Relaxed structures from a DFT study of one He atom on free-standing monolayer 1H-MoTe2 with one Te vacancy in the upper face

They can include metastable forms, forms that only their symmetry keeps from distorting, and reference structures, such as a clean host or a free molecule. Many lattices were held, and may come from another functional. Learned potentials proposed many of the starting structures, and made any amorphous part.

A sheet (1 He, 21 Mo and 41 Te atoms), relaxed in r2SCAN+rVV10:
63
Lattice="15.9507 3.0697 0 -10.6338 12.2789 0 0 0 18" pbc="T T F"
Te 0 -0.001 5.167
Te -1.785 3.03 5.354
Te 1.786 3.024 5.36
Te 5.325 3.071 5.412
Te 8.874 3.079 5.41
Te 12.438 3.103 5.36
Te -3.548 6.129 5.4
Te 0.002 6.132 5.39
Te 3.547 6.122 5.41
Te 7.089 6.138 5.424
Te 10.628 6.145 5.411
Te -5.324 9.21 5.391
Te -1.773 9.208 5.397
Te 1.782 9.209 5.4
Te 5.314 9.199 5.411
Te 8.846 9.214 5.409
Te -7.117 12.308 5.355
Te -3.551 12.286 5.4
Te 0.004 12.283 5.391
Te 3.583 12.286 5.354
Te 7.044 12.288 5.36
Mo 1.63 0.932 7.08
Mo -0.001 4.034 7.139
Mo 14.327 4.014 7.08
Mo -7.14 10.261 7.139
Mo 1.823 13.33 7.138
Mo 5.309 13.468 7.079
Mo 5.288 1.021 7.185
Mo 3.531 4.06 7.191
Mo 7.1 4.088 7.213
Mo 10.668 4.097 7.191
Mo 12.421 7.138 7.184
Mo -5.325 7.162 7.193
Mo -1.774 7.152 7.186
Mo 1.776 7.154 7.193
Mo 5.308 7.155 7.212
Mo 8.86 7.173 7.212
Mo -3.552 10.238 7.187
Mo 0.009 10.235 7.186
Mo 3.558 10.256 7.184
Mo 7.068 10.258 7.19
Mo -1.768 13.308 7.193
Te 1.707 2.941 8.929
Te -1.709 2.952 8.932
Te 12.55 3.077 8.929
Te -7.223 12.281 8.933
Te 3.613 12.391 8.932
Te 7.01 12.398 8.929
Te 5.305 3.053 8.994
Te 8.899 3.066 8.994
Te -3.539 6.123 8.979
Te -0.001 6.086 8.956
Te 3.523 6.108 8.994
Te 7.089 6.139 9.006
Te 10.654 6.137 8.993
Te -5.362 9.236 8.956
Te -1.772 9.208 8.977
Te 1.783 9.221 8.978
Te 5.308 9.226 8.993
Te 8.845 9.242 8.993
Te -3.562 12.28 8.979
Te 0.046 12.303 8.956
He 4.273 13.849 12.834

A sheet (1 He, 21 Mo and 41 Te atoms), relaxed in r2SCAN+rVV10:
63
Lattice="15.9507 3.0697 0 -10.6338 12.2789 0 0 0 18" pbc="T T F"
Te 0 0 5.906
Te -1.785 3.032 6.089
Te 1.787 3.026 6.096
Te 5.325 3.072 6.148
Te 8.873 3.081 6.146
Te 12.437 3.105 6.096
Te -3.548 6.131 6.136
Te 0.002 6.133 6.126
Te 3.548 6.123 6.147
Te 10.628 6.147 6.147
Te -5.324 9.211 6.127
Te -1.772 9.21 6.133
Te 1.783 9.21 6.137
Te 5.314 9.201 6.148
Te 8.846 9.215 6.146
Te -7.115 12.31 6.091
Te -3.551 12.287 6.137
Te 0.005 12.284 6.127
Te 3.584 12.287 6.091
Te 7.044 12.289 6.097
Te 7.089 6.14 6.161
Mo 1.632 0.935 7.816
Mo 14.325 4.018 7.815
Mo 5.311 13.468 7.816
Mo 5.289 1.023 7.922
Mo -0.001 4.035 7.874
Mo 3.532 4.061 7.927
Mo 7.099 4.089 7.95
Mo 10.668 4.099 7.927
Mo 12.422 7.139 7.92
Mo -5.325 7.164 7.929
Mo -1.773 7.153 7.922
Mo 1.776 7.155 7.929
Mo 5.309 7.156 7.95
Mo 8.86 7.174 7.949
Mo -3.552 10.238 7.923
Mo 0.009 10.236 7.923
Mo -7.139 10.262 7.875
Mo 3.558 10.258 7.921
Mo 7.068 10.26 7.927
Mo -1.767 13.309 7.929
Mo 1.822 13.331 7.874
Te 1.707 2.941 9.665
Te -1.708 2.953 9.668
Te 5.305 3.053 9.731
Te 8.899 3.067 9.73
Te 12.55 3.079 9.664
Te -3.538 6.124 9.715
Te -0.002 6.086 9.692
Te 3.523 6.109 9.73
Te 7.089 6.14 9.743
Te 10.654 6.138 9.73
Te -5.362 9.237 9.692
Te -1.772 9.209 9.713
Te 1.783 9.222 9.715
Te 5.309 9.228 9.73
Te 8.846 9.243 9.73
Te -7.222 12.283 9.669
Te -3.561 12.281 9.715
Te 0.047 12.304 9.692
Te 3.614 12.393 9.669
Te 7.01 12.4 9.665
He -10.594 12.246 12.094

A sheet (1 He, 21 Mo and 41 Te atoms), relaxed in r2SCAN+rVV10:
63
Lattice="15.9507 3.0697 0 -10.6338 12.2789 0 0 0 18" pbc="T T F"
He -8.335 10.97 5.313
Te -10.633 12.277 8.853
Te -1.785 3.03 9.039
Te 1.785 3.025 9.044
Te 12.439 3.101 9.043
Te -7.116 12.308 9.039
Te 3.586 12.286 9.04
Te 7.046 12.289 9.043
Te 5.325 3.07 9.094
Te 8.875 3.077 9.092
Te -3.547 6.128 9.085
Te 0.002 6.132 9.077
Te 3.547 6.123 9.092
Te 7.089 6.139 9.103
Te 10.63 6.144 9.094
Te -5.323 9.21 9.076
Te -1.771 9.206 9.083
Te 1.784 9.209 9.085
Te 5.315 9.202 9.095
Te 8.848 9.215 9.092
Te -3.551 12.285 9.083
Te 0.006 12.281 9.076
Mo 1.632 0.934 10.764
Mo 0 4.034 10.824
Mo 14.326 4.015 10.764
Mo -7.138 10.261 10.823
Mo 1.824 13.329 10.823
Mo 5.313 13.467 10.765
Mo 5.29 1.02 10.869
Mo 3.532 4.061 10.873
Mo 7.101 4.088 10.893
Mo 10.668 4.096 10.873
Mo 12.422 7.138 10.87
Mo -5.324 7.161 10.877
Mo -1.775 7.151 10.873
Mo 1.777 7.154 10.878
Mo 5.309 7.154 10.894
Mo 8.86 7.172 10.894
Mo -3.55 10.239 10.871
Mo 0.011 10.233 10.872
Mo 3.558 10.256 10.87
Mo 7.07 10.259 10.874
Mo -1.768 13.307 10.876
Te 1.71 2.942 12.613
Te -1.708 2.951 12.618
Te 12.549 3.076 12.612
Te 0 6.085 12.641
Te -5.361 9.235 12.64
Te -7.222 12.281 12.617
Te 0.047 12.303 12.64
Te 3.616 12.392 12.617
Te 7.013 12.397 12.613
Te 5.306 3.053 12.675
Te 8.899 3.066 12.675
Te -3.539 6.122 12.665
Te 3.525 6.107 12.676
Te 7.09 6.138 12.687
Te 10.653 6.136 12.676
Te -1.772 9.207 12.661
Te 1.784 9.219 12.666
Te 5.311 9.225 12.676
Te 8.846 9.24 12.676
Te -3.56 12.281 12.665
